crystal; space group; system; theory; remark; result
amorphous oxide of Ga and Zn in the atomic ratio 1:2; -; "Zn atom (bonded to 4 O; 3.26 Å from the defect) at interstitial H (charge -1; as H on metal; nearest metals Ga at 1.7 Å, Zn at 1.7 Å, Ga at 2.6 Å, Zn at 2.9 Å and Zn at 3.3 Å)"; r²SCAN; "not checked against measurements; a learned potential made the glass; usually not the lowest form at this charge; without the cell's charged background, about 0.2 eV higher per unit of positive charge; with the core hole its sign may differ"; "initial-state Zn 1s core-level binding energy shift relative to the Zn average in the defect-free film 0.12 eV; initial-state contribution to the Zn 1s binding energy shift, referenced to the same atom with no defect present 0.05 eV"
zinc-blende ZnS; F-43m; vacancy of S, net spin 1 μB at charge -1 and 0 μB at charge -2; HISS; -; "offset ΔQ of the potential energy curve minima for charge states -1 and -2 3.83 amu^½ Å; largest single-atom relaxation between charge states -1 and -2 0.22 Å"
monoclinic HfO2; -; Ti_{Hf}-F_{i}, defect charge of -1; r²SCAN; such values missed their lab check, which had only other elements; "Hf 4f initial-state CLS (binding-energy scale, perfect-crystal reference) of one atom at a distance of 2.2 Å from the defect centre 0.21 eV; Hf 4f initial-state CLS (binding-energy scale, perfect-crystal reference) of one atom at a distance of 2.3 Å from the defect centre 0.01 eV; Hf 4f initial-state CLS (binding-energy scale, perfect-crystal reference) of one atom at a distance of 3.7 Å from the defect centre -0.13 eV; Hf 4f initial-state CLS (binding-energy scale, perfect-crystal reference) of one atom at a distance of 5.3 Å from the defect centre -0.27 eV"
conversion of surface-bound CH3OH to surface-bound CH3O and one H adatom on Ir(211) with acac preadsorbed at an areal density of 1.6 nm⁻²; -; 1.82 nm² cell, acac: acetylacetonate; r2SCAN+rVV10//rev-vdW-DF2; "not checked against measurements; the layer has a lower arrangement that the search missed; the search may have missed a lower arrangement of the layer"; energy of reaction with all species adsorbed separately -0.55 eV
amorphous oxide of In and Zn in the atomic ratio 1:3; -; "In atom (bonded to 6 O; 3.07 Å from the defect) at interstitial H (charge +1; as a hydroxyl; nearest metals Zn at 2.4 Å, Zn at 2.4 Å, Zn at 2.6 Å, Zn at 2.6 Å and In at 2.6 Å)"; r²SCAN; "such values missed their lab check, which had only other elements; a learned potential made the glass"; "¹¹⁵In quadrupolar coupling constant C_Q 240 MHz; EFG asymmetry parameter η 0.87"
gas-phase ligand exchange PtH(MeCp)(CH3)2 + BH3 → PtH2(MeCp)(CH3) + BH2CH3; -; -; ωB97X-D3(BJ); -; "bond length r(Pt–C) (reactant 1, reacting bond) 2.06 Å; Mayer's bond order for the reacting platinum-carbon bond in the first-listed reactant 0.92; Hirshfeld charge q_Pt in reactant 1 0.41 e; length of the reacting B–H bond in the second reactant 1.20 Å; Mayer's bond order for the reacting boron-hydrogen bond in the second-listed reactant 0.98; Hirshfeld partial charge on the B atom of the second reactant 0.18 e"
H diffusion along the Σ13 (431)[-111] STGB in bcc Mo; -; -; RPBE; the same calculation in r2SCAN missed its lab check; "Q ∥ [-111] (incl. any defect formation) 0.23 eV; Q ∥ [2-57] (incl. any defect formation) 0.74 eV; activation energy in the easiest direction minus the bulk value 0.07 eV; difference between grain-boundary and bulk activation energies plus segregation energy (lowest-barrier direction) -0.66 eV"
clean monoclinic ZrO2(-111) surface; -; one impact of a neutral 25 eV Ar atom, impacting along the normal, with in-plane distances of 0.79 Å from O (1.2 Å below the surface top) and 1.61 Å from Zr (1.2 Å below the surface top), at 0 K; r2SCAN molecular dynamics; "not checked against measurements; one trajectory, not a mean"; "kinetic energy of the scattered Ar 2.44 eV; reflected Ar energy as a percentage of its incident energy 9.8 %; Ar reflection angle (from the surface normal) 21 deg; θ_scat of reflected Ar (measured from the incident direction) 159 deg"
Pt; -; Re_{Pt}-Vac_{Pt}, at the global minimum of its migration energy profile; GGA-PBEsol; this method missed its lab check; Ω_rel -7.6 Å3
4H-SiC; P63mc; Sc on Si's site next to interstitial C, 4H polytype, charge -1, on the Si site with 4 C at 1.88 to 1.89 Å and the C site with 4 Si at 1.89 Å; r²SCAN; -; "Bader atomic charge at a single C site (distance to defect centre: 1.1 Å) -1.22 e; Bader atomic charge at a single C site (distance to defect centre: 1.5 Å) -1.48 e; mean QTAIM charge q(C) of 2 atoms 2.3 Å from the centre of the defect -2.64 e; Bader atomic charge at a single Si site (distance to defect centre: 2.7 Å) 2.73 e; Bader atomic charge at a single Si site (distance to defect centre: 2.8 Å) 2.76 e; mean QTAIM charge q(Si) of 2 atoms 2.9 Å from the centre of the defect 2.74 e"
P42/nmc-phase Hf0.5Zr0.5O2 whose cation sites are 6.25% Sc and whose anion sites are 3.12% Cl; -; fully relaxed Hf15Zr15Sc2O62Cl2 supercell, one special quasi-random structure; r2SCAN+rVV10; "this method missed its lab check; the tetragonal cell is distorted, and is tetragonal only on average"; "mean static k value at fixed strain 30.5; minimum principal value of the static relative permittivity tensor at fixed strain 20.7; intermediate principal component of the static permittivity tensor (clamped) 33.5; highest principal component of the static clamped-strain permittivity 37.3"
bond scission in adsorbed SiH3CH3 yielding SiH2CH3* + H* on the Si/Ti-terminated (131) plane of the C54 polymorph of TiSi2 (Miller indices for a < b < c); -; -; rev-vdW-DF2; not checked against measurements; energy of reaction with all species adsorbed separately -0.59 eV
(101)-oriented α-cristobalite SiO2 with a single-silanol surface concentration of 4.9 × 10¹⁴ cm⁻²; -; "surface O atom (bonded to H and Si, and to W of the adsorbate; donating an H bond to O; 0.2 Å below the adsorbate-free surface's top heavy atom) beside the adsorbed product of the step O-WCl4* + NH3 → O-WCl3(NH2)* + HCl (earlier: WCl5 binds at O-H and loses Cl as HCl), coverage = 0.61/nm2"; PBEsol ΔSCF on r2SCAN+rVV10 geometries; "its lab check passed, but had no case like this; the product may have lower forms"; "O 1s core ionization energy (relative to the vacuum level of the surface with no adsorbate, calibrated using one experimental peak) 538.80 eV; binding energy offset of the oxygen 1s photoemission peak from the substrate's own peak 0.86 eV"
clean Ta(110); -; ordered monolayer of the thiol C12H10S (R-SH → RS* + ½ H2, R = biphenyl-4-yl), molecular coverage 5.21 nm⁻², 2 per periodic cell; rev-vdW-DF2; "this kind of calculation missed its lab check; such changes were mostly too negative"; coating-induced work function change -2.11 eV
monoclinic Ga2O3; -; Li_{Ga} center, charge 0, spin 1, on the Ga site with 4 O at a mean 1.84 Å, about C1 symmetry, nucleus: Ga with 6 O at 1.93 to 2.06 Å, 2.02 Å from the atom with the most spin, mean of 2 alike; PBEsol on HSE06 geometries; -; "⁶⁹Ga quadrupole coupling constant 11.3 MHz; integrated spin magnetization in the atom's Voronoi volume -0.006 electrons"
I-covered CoSi2(111), Si-Co-Si trilayer terminated (8.2 I per nm², starting from the bare surface); -; surface unit cell of 1.10 nm²; r2SCAN+rVV10; from a provisional projection; "mean ICOHP of the intact Co–Si back bonds before modification, for surface Co bonded to 1 I of the added atoms -2.06 eV; ICOHP_avg,after of retained Co–Si back bonds for surface Co coordinated by 1 added I -1.93 eV"
Si(OEt)4 adsorbed on a free monolayer of WS2; -; coverage 0.72 per nm², intact; r2SCAN+rVV10; -; "total Bader charge summed over the adsorbate atoms, net of nuclear charge -0.01 e; adsorption-induced vacuum level shift -0.26 eV"
a-MgSiO3; -; one Ar atom, lowest-energy interstitial site of one cell, centre 2.3 Å from the nearest pristine host atom, shortest contact with the host Ar···O 2.86 Å; r2SCAN on r2SCAN+rVV10 geometries; "not checked against measurements; a learned potential made the glass; bonds of the glass change"; solution energy (relative to the free gas, negative if bound) 0.46 eV
gas-phase dissociative ionization e⁻ + PCl2(hmds) → PCl(hmds) + Cl⁺ + 2 e⁻; -; hmds: bis(trimethylsilyl)amido; ωB97M-V//ωB97X-D3(BJ); not checked against measurements; minimum energy thermochemically required for the reaction at 0 K 16.43 eV
hydroxylated hexagonal La2O3(0001), with 10.0 OH per nm²; -; "band of the symmetric La-O stretch of OH bonded to Hf and two La (mixed with the skeletal bend at Hf bonded to three Cl and three O; one mode per cell) at the reacting site before the step O-HfCl3* + H2O → O-HfCl2(OH)* + HCl (earlier: HfCl4 binds at O-H and loses Cl as HCl), 1.2 nm² cell"; rev-vdW-DF2; "not checked against measurements; one of several forms of this termination; less sure, as it couples to atoms that were held"; infrared intensity I⊥ (per cell, field perpendicular to the surface plane) 5.0 km/mol
amorphous oxide with a metal composition of In:Ga:Zn = 1:3:2; -; "O atom (bonded to 2 Ga and 2 Zn; 3.11 Å from the defect) at an O vacancy (charge 0; the missing O was bonded to 2 Ga and 1 Zn; nearest metals Ga at 1.5 Å, Ga at 1.6 Å, Zn at 1.9 Å, Ga at 3.5 Å and Zn at 3.5 Å)"; r²SCAN; "such values missed their lab check; a learned potential made the glass"; "electric quadrupole coupling constant C_Q of the O-17 nucleus 3.07 MHz; EFG asymmetry parameter η 0.31"
polar orthorhombic (Pca21) HfO2 with La on 3.12% of the cation sites and V on 3.12% of the cation sites; -; stress-free, one quasi-random Hf30LaVO64 cell, single domain, axis 1 the long one and 3 along the polarization as counted from fluorite; HSE; not checked against measurements; "stiffness coefficient C11 274 GPa; stiffness coefficient C22 391 GPa; stiffness coefficient C33 381 GPa; stiffness coefficient C23 126 GPa; stiffness coefficient C13 74 GPa; stiffness coefficient C12 109 GPa"
Si(100)-(2×1) with one OH and one H coadsorbed on each dimer in a non-alternating arrangement along the row; -; "P atom (in Cl2P; bonded to 2 Cl, and to Si of the surface) of reacted PCl3 (split into Cl2P (on Si) and Cl (on Si)), coverage = 0.85/nm2"; r2SCAN on r2SCAN+rVV10 geometries; "the surface is metastable, as it has a lower form; other products may be lower"; ground-state QTAIM charge of P 0.57 e
GaSb; -; Cu_{i} center, at the global minimum of its migration energy profile; HSE; "a rival form or path lies close; not checked against measurements"; "relaxation volume (charge state +1, electron reservoir at the VBM) 12.2 Å3; ΔV_rel (q = +1, EF = EC) 36.7 Å3"
Zr(NEtMe)4 adsorbed on hydroxylated bixbyite In2O3(111), with 3.4 bridging OH per nm²; -; molecular adsorbate, areal density 0.56 nm⁻²; r2SCAN+rVV10; "at best metastable, as a reacted form is lower in r2SCAN+rVV10; a bond of the surface opens"; "total Bader charge summed over the adsorbate atoms, net of nuclear charge 0.12 e; adsorption-induced vacuum level shift -0.13 eV"
clean W(110); -; ordered monolayer of the thiol C6HF5S (R-SH → RS* + ½ H2, R = pentafluorophenyl), molecular coverage 3.54 nm⁻², 2 per periodic cell; rev-vdW-DF2; "not checked against measurements; a packing with broken molecules is lower, so the layer may not last"; "reaction energy per molecule relative to the uncoated surface and gas-phase molecules (negative = favorable) -2.62 eV; SAM formation energy per area vs the unfunctionalized surface and gas-phase precursor (favorable when negative) -9.3 eV/nm²"
diffusion of Bi in the plane of the coincidence interface of Cu(111) with Si-terminated 3C-SiC(111); -; coincidence-site match of 13:9 surface cells, θ = 13.9°, SiC strain -1.4%, -1.4%; GGA-PBEsol; "the same calculation in r2SCAN missed its lab check; an idealized interface"; "Em(Bi_Cu–V_Cu) along [-101] 1.16 eV; Em(Bi_Cu–V_Cu) along [1-21] 1.16 eV"
amorphous oxide of Ga and Zn in the atomic ratio 1:1; -; "O atom (bonded to 3 Ga and 1 Zn; to 2 Ga and 2 Zn without the defect; 2.28 Å from the defect) at an O vacancy (charge +2; the missing O was bonded to 2 Ga and 1 Zn; nearest metals Ga at 2.0 Å, Ga at 2.1 Å, Zn at 2.1 Å, Ga at 2.2 Å and Ga at 3.2 Å)"; r²SCAN; "not checked against measurements; a learned potential made the glass; includes a lasting rearrangement of the glass; without the cell's charged background, about 0.2 eV higher per unit of positive charge; with the core hole its sign may differ"; "initial-state O 1s core-level binding energy shift relative to the O average in the defect-free film 0.77 eV; initial-state contribution to the O 1s binding energy shift, referenced to the same atom with no defect present 0.40 eV"
amorphous In-Zn oxide (In:Zn = 1:1); -; "O atom (bonded to 3 In; 3.54 Å from the defect) at an O vacancy with one H 2.0 Å away (charge -1; as H on metal; the missing O was bonded to 3 In and 1 Zn; the metals nearest to the vacant site are Zn at 1.5 Å, In at 2.0 Å, In at 2.3 Å, In at 2.8 Å and In at 3.0 Å)"; r²SCAN; "such values missed their lab check; a learned potential made the glass; it may ionize in a larger cell; metals trap two of the electrons, and in HSE06 such forms are almost never as stable as charge +1"; "electric quadrupole coupling constant C_Q of the O-17 nucleus 4.55 MHz; EFG asymmetry parameter η 0.32"
clean surface of Al2O3 in the amorphous phase; -; "Cl atom (bonded to Ti; Cl-Ti 2.23 Å) of intact adsorbed TiCl4, coverage = 0.90/nm2"; r2SCAN on r2SCAN+rVV10 geometries; "one small patch, and a learned potential made the glass; at best metastable, as a reacted form is lower"; "ground-state QTAIM charge of Cl -0.51 e; atoms-in-molecules (AIM) charge on Cl with the core vacancy present and its charge counted 0.10 e; increase in the adsorbate's Bader electron population with the core hole (an overestimate of the charge transfer) 0.28"
Au; Fm-3m; Cl bound to a monovacancy, Cl at a site neighboring 12 Au; r²SCAN; -; "QTAIM atomic charge q(Cl) -0.43 e; V_Bader(Cl) 17.4 Å3"
an extra Co atom in phosphosilicate glass with one P to eight Si; -; charge 0, mean over cells' lowest sites; PBEsol on r2SCAN geometries; "not checked against measurements; the glass is a bond-switching model"; "formation energy in the Co-rich limit (bulk Co reference) 3.45 eV; solution energy relative to a free Co atom -2.37 eV"